Simulation summary

formula  case  functional  minimum Cu-Cu interatomic distance in the cluster [Å]  minimum distance to surface H atoms [Å]  Bader charge transfer from the cluster to the support (positive when the cluster loses electrons) [e]  net spin magnetisation of the cluster by Hirshfeld partitioning [Bohr magnetons]  binding energy of the cluster to the surface, relative to the free cluster in the same frozen geometry (positive if bound) [eV]
5-atom Cu nanocluster on the (0001) face of 4H-SiC, with one hydrogen atom bound to each outermost silicon atom  most favorable stacked or standing-up configuration  r2SCAN+rVV10  2.31  1.57  0.21  0.5  1.90